Calculated properties

According to RPBE//r2SCAN+rVV10, the removal of one surface atom as SiCl4(g) on Cl-adsorbed β-Si₃N₄(101̄0) (13.6 atoms/nm² added to the pristine surface) (1.32 nm^2 surface supercell) (remark: not checked against measurements; a rebuilt layer, which a real surface needn't reach; an upper bound) has a removal energy (at the easiest site found, with any ligands taken from the surface) of 0.96 eV.

At the RPBE//r2SCAN+rVV10 level, the removal of one surface atom as HfF4(g) on (001) surface of hydroxylated monoclinic HfO₂, 7.6 bridging OH groups per nm², following adsorption of 7.6 HF per nm² (1.05 nm^2 surface supercell) (remark: not checked against measurements; a rebuilt layer, which a real surface needn't reach; an upper bound) shows a removal energy (at the easiest site found, with any ligands taken from the surface) of 1.48 eV.

At the r2SCAN+rVV10 level, the removal of one surface atom as AlF3(g) on AlN(10-10), with one F on each top Al and one H on each top N, after replacing 6.5 N per nm² by 3 F each (0.93 nm^2 surface supercell) (remark: not checked against measurements; a rebuilt layer, which a real surface needn't reach; an upper bound) shows a removal energy (at the easiest site found, with any ligands taken from the surface) of 3.49 eV.

At the HSE06//r2SCAN+rVV10 level, the removal of one surface atom as ZrF4(g) on (1̄11) surface of hydroxylated monoclinic ZrO₂, 4.5 bridging OH groups per nm², following adsorption of 4.5 HF per nm² (1.33 nm^2 surface supercell) (remark: not checked against measurements; a rebuilt layer, which a real surface needn't reach; an upper bound) shows a removal energy (at the easiest site found, with any ligands taken from the surface) of 5.60 eV.

At the r2SCAN+rVV10 level, the removal of one surface atom as Pt(g) on initially bare Pt(111), after adsorbing 3.7 I per nm² (0.80 nm² cell) (remark: not checked against measurements; an upper bound) shows a removal energy (at the easiest site found, with any ligands taken from the surface) of 6.79 eV.

According to RPBE//r2SCAN+rVV10, the removal of one surface atom as SiF3(g) on Si₀.₅Ge₀.₅(100)-(2×1) with one Cl per dimer atom, after F substitution of 4.9 Cl per nm² (1.23 nm^2 surface supercell) (remark: not checked against measurements; a rebuilt layer, which a real surface needn't reach; an upper bound; one random arrangement of the alloy) has a removal energy (at the easiest site found, with any ligands taken from the surface) of 2.08 eV.

According to RPBE//r2SCAN+rVV10, the removal of one surface atom as GeI(g) on Ge(111), with one H on each top Ge atom, after replacing 2.4 H per nm² by I (1.25 nm² cell) (remark: not checked against measurements; an upper bound) has a removal energy (at the easiest site found, with any ligands taken from the surface) of 3.46 eV.

According to rev-vdW-DF2//r2SCAN+rVV10, the removal of one surface atom as CuH(g) on clean Cu(111) surface after uptake of 1.5 H atoms/nm² (0.66 nm^2 surface supercell) (remark: not checked against measurements; an upper bound) has a removal energy (at the easiest site found, with any ligands taken from the surface) of 3.99 eV.